Calculated properties

r²SCAN+rVV10 gives HfZrPtSe6 [P3m1] (+1% equibiaxial strain in (0001)) an a-axis lattice constant of 3.782 angstrom, a lattice parameter c of 17.73 angstrom, a ρ_calc of 7.093 g/cm3, an average distance from each atom to its closest neighbor of 2.631 angstrom, a shortest center-to-vertex distance in the Hf coordination polyhedron of 2.675 angstrom and a d_max from Hf to its first coordination shell of 2.677 angstrom.
r²SCAN predicts that FrKF2 [R-3m] (-1.2% biaxial strain in the (0001) plane) has an a-axis lattice constant of 4.008 angstrom, a lattice parameter c of 20.24 angstrom, a ρ_calc of 5.311 g/cm3, an average distance from each atom to its closest neighbor of 2.797 angstrom, a shortest center-to-vertex distance in the Fr coordination polyhedron of 3.017 angstrom and a d_max from Fr to its first coordination shell of 3.017 angstrom.
r²SCAN gives Mg2Sc3Cu [P4/mmm] an a-axis lattice constant of 3.278 angstrom, a lattice parameter c of 11.90 angstrom, a ρ_calc of 3.207 g/cm3 and an average distance from each atom to its closest neighbor of 2.980 angstrom.
Experimentally, KNbO3 (Amm2) has a density of 4.64 g/cm³ (298 K). r²SCAN gives rhombohedral potassium niobate an a-axis lattice constant of 5.680 angstrom, a lattice parameter c of 6.984 angstrom, a ρ_calc of 4.595 g/cm3, an average distance from each atom to its closest neighbor of 2.067 angstrom, a shortest center-to-vertex distance in the K coordination polyhedron of 2.763 angstrom and a d_max from K to its first coordination shell of 2.934 angstrom.